DFT results

Within transition-state theory on ωB97M-V//r2SCAN+rVV10, the reaction SiH2(g) + H* → SiH3* (insertion in a surface bond) at a surface Si atom on H-covered 4H-SiC(11-20) (1.07 nm² cell) (remark: not checked against measurements; a structure isn't fully relaxed) is found to have a log10 of the rate in s⁻¹ per unoccupied site for gas-phase reactant at 1 Torr crossing the barrier at 1100 °C of 4.7, a log10 of the rate in s⁻¹ per unoccupied site for gas-phase reactant at 1 Torr crossing the barrier at 1350 °C of 4.4 and a log10 of the rate in s⁻¹ per unoccupied site for gas-phase reactant at 1 Torr crossing the barrier at 1600 °C of 4.3.